Simulation summary

| Compound | Symmetry | Case | Functional | Remark | Result |
|---|---|---|---|---|---|
| amorphous gallium-zinc oxide (1:1 Ga:Zn) | - | O atom (bonded to 2 Ga and 1 Zn; 3.62 Å from the defect) at an O vacancy (charge +2; the missing O was bonded to 2 Ga and 2 Zn; nearest metals Ga at 1.8 Å, Ga at 2.0 Å, Zn at 2.1 Å, Zn at 2.6 Å and Zn at 3.4 Å) | r2SCAN | such values missed their lab check; a learned potential made the glass | ¹⁷O C_Q 5.62 MHz; quadrupolar asymmetry 0.37 |
| GaAs | - | Ga-on-As antisite, net spin moment: 3 μB for charge +1, 2 μB for charge 0 | HSE06 | the spin is unsure | ε(+/0) − E_v 0.11 eV; E_c − ε(+/0) 1.24 eV |
| antipolar orthorhombic (Pbca) HfO2 with Ba on 3.12% of the cation sites and W on 3.12% of the cation sites | - | stress-free, one quasi-random Hf30BaWO64 cell | HSE06 on r2SCAN+rVV10 geometries | not checked against measurements | ΔE vs. Pca2_1 -13.8 meV per formula unit |
| amorphous SiO₂ (low density) | - | reaction Si-O + NH3 → Si-NH2 + H-O of one molecule with one Si-O bond, breaking one 1.63 Å bond picked so that both TS and product lie low in energy, where the target Si has 4 bonds to O and the outgoing O has 2 to Si meeting at 160° | transition-state theory on r2SCAN+rVV10 | not checked against measurements; the glass is a bond-switching model; may be several orders of magnitude too high; no tunnelling or back reaction | log10 of the reaction rate constant k in s⁻¹ at 25 °C, starting from the molecular precursor state beside the bond -10.1; log10 of the reaction rate per bond in s⁻¹ at 25 °C, in equilibrium with the gas at 1 bar -10.1 |
| surface step Ti(CH₃)Cl₃* + H* → Ti(CH₃)Cl₂* + HCl* on the Al-terminated Al₃Ti(110) surface carrying 17.1 preadsorbed H per nm² | - | 1.4 nm² surface supercell | harmonic transition-state theory on rev-vdW-DF2 | this method missed its lab check on clean surfaces' barriers; the barrier may be too high, as the path starts above the reactants' lowest state; the surface itself rearranges; the layer rearranges into a higher form than its reference, and a lower one may exist; the search may have missed a lower arrangement of the layer; a lower path, on which other bonds change too, may exist; may be too fast, as any rise to the separated fragments isn't counted | common logarithm of the rate constant of the forward reaction in s⁻¹ per site, at 200 °C and unit coverages -12.2; common logarithm of the rate constant of the forward reaction in s⁻¹ per site, at 300 °C and unit coverages -8.0; common logarithm of the rate constant of the forward reaction in s⁻¹ per site, at 400 °C and unit coverages -5.0 |
| a-InGaZnO (In:Ga:Zn = 1:2:1) | - | O atom (bonded to 1 In, 1 Ga and 1 Zn; 2.12 Å from the defect) at interstitial H (charge -1; as a hydroxyl; nearest metals Ga at 2.4 Å, Ga at 2.4 Å, In at 2.8 Å, Ga at 2.9 Å and Ga at 3.0 Å) | r2SCAN | such values missed their lab check; a learned potential made the glass; it may ionize in a larger cell; metals trap two of the electrons, and in HSE06 such forms are almost never as stable as charge +1; includes a lasting rearrangement of the glass | ¹⁷O C_Q -3.17 MHz; quadrupolar asymmetry 0.26 |
| GaF₃(011̄2) surface with one added formula unit of GaF₃ | - | reaction Ga(C2H5)2* + F* → GaF(C2H5)2(g) at the added Ga atom (originally bonded to 6 F), surface unit cell of 2.01 nm² | HSE06-D3(BJ)//r2SCAN+rVV10 | not checked against measurements | E_des of the etch product 2.61 eV |
| o-HfO₂ | Pca2₁, no. 29 | H–N defect pair (Hᵢ–N_O), charge -1, spin 1/2, on the O site with 3 Hf at a mean 2.10 Å, about C1 symmetry, nucleus: O with 1 H at 2.00 Å and 4 Hf at 2.12 to 2.24 Å, 2.21 Å from the atom with the most spin | r2SCAN on HSE06 geometries | this charge is never the stable one; the electron may be partly the host's own | N↑ − N↓ in the atom's Voronoi cell 0.082 electrons |